DFT results

- Fe3Co2 [I4/mmm]: PBEsol DOS within ~0.2 eV of EF 0.707 states/eV per atom, spin polarisation near the Fermi level -56.63 %, max. atomic spin moment ms 2.696 Bohr magnetons
- Nb5Te4 [#87]: vdW-DF DOS within ~0.2 eV of EF 0.627 states/eV per atom